DFT results

- ZrTaAl in P63/mmc: r2SCAN average DOS within approximately ±0.2 eV of the Fermi level 0.360 states/eV per atom, polycrystalline shear modulus in the Voigt-Reuss-Hill approximation 76.40 GPa, Young's modulus E in the Hill approximation 194.7 GPa, C11 253.6 GPa, C12 115.3 GPa, C13 57.87 GPa
- BaPdSiGe2 in I4mm, ε_biax = +2.25% in the (001) plane: WC average DOS within approximately ±0.2 eV of the Fermi level 0.383 states/eV per atom
- WCo2Ni in P4/mmm: vdW-DF-C09 (remark: doubtful: the average over energy may be far from the value at the Fermi level itself, and can even change the other way) average DOS within approximately ±0.2 eV of the Fermi level 0.531 states/eV per atom
- Ni3Fe in Pmmn: GAM (remark: doubtful: the average over energy may be far from the value at the Fermi level itself, and can even change the other way) average DOS within approximately ±0.2 eV of the Fermi level 0.864 states/eV per atom
- Mo3Pt5 in Pmm2, uniaxial strain ∥ [100]: +3.6%: SG4 average DOS within approximately ±0.2 eV of the Fermi level 0.868 states/eV per atom
- Fe8Ag in I4/mmm, no spin: BEEF-vdW average DOS within approximately ±0.2 eV of the Fermi level 1.535 states/eV per atom
- Y3Ru2In in P4/mmm, uniaxial strain ∥ [100]: +1%: PBEsol average DOS within approximately ±0.2 eV of the Fermi level 0.534 states/eV per atom, strain energy E_s 0.727 meV atom⁻¹, longitudinal stress in uniaxial tension (+) or compression (−) 1.114 GPa
- VWMnGe in F-43m: SOGGA (remark: not the ground state; doubtful) average DOS within approximately ±0.2 eV of the Fermi level 0.830 states/eV per atom, Fermi velocity averaged over the Fermi surface 3.135 10⁵ m/s, polycrystalline shear modulus in the Voigt-Reuss-Hill approximation 62.18 GPa, Young's modulus E in the Hill approximation 172.3 GPa, C11 296.3 GPa, C12 229.0 GPa
- La4O3 in I4/mmm, +1% biaxial (001) strain at constant perpendicular cell length: AM05 average DOS within approximately ±0.2 eV of the Fermi level 0.706 states/eV per atom
- ordered Ga0.5In1.5NSb in Pm: WC (remark: doubtful: the average over energy may be far from the value at the Fermi level itself, and can even change the other way) average DOS within approximately ±0.2 eV of the Fermi level 0.289 states/eV per atom
- Sc3Ru4Sb in R-3m: PBEsol average DOS within approximately ±0.2 eV of the Fermi level 0.680 states/eV per atom
- BaVH6 in R-3: PBEsol average DOS within approximately ±0.2 eV of the Fermi level 0.758 states/eV per atom, DOS spin polarization near E_F 94.09 %, max. atomic spin moment m_s 1.105 μ_B